- NbBO4 [I41/amd]: r²SCAN+rVV10 modulus of elasticity in shear 160 GPa, Young's modulus (Y) 405 GPa
- NiRuP [P-62m]: r2SCAN meta-GGA modulus of elasticity in shear 52 GPa, Young's modulus (Y) 147 GPa
- CsGaF$_{3}$ [Fm-3m]: r²SCAN+rVV10 modulus of elasticity in shear 17 GPa, Young's modulus (Y) 44 GPa
- Hf$_{4}$Ta$_{2}$TlB$_{8}$Bi [Imm2]: DFT (PBEsol) modulus of elasticity in shear 57 GPa, Young's modulus (Y) 151 GPa
- Ag$_{3}$CdO$_{4}$ [P-43n]: r2SCAN meta-GGA modulus of elasticity in shear 17 GPa, Young's modulus (Y) 50 GPa
- Nb$_{2}$WRe$_{5}$N$_{12}$ [Cm]: r2SCAN meta-GGA modulus of elasticity in shear 142 GPa, Young's modulus (Y) 358 GPa
- Ac$_{3}$BiS$_{3}$ [Cc]: r²SCAN+rVV10 modulus of elasticity in shear 27 GPa, Young's modulus (Y) 71 GPa
- ZrSnTe [P4/nmm]: r2SCAN meta-GGA modulus of elasticity in shear 57 GPa, Young's modulus (Y) 141 GPa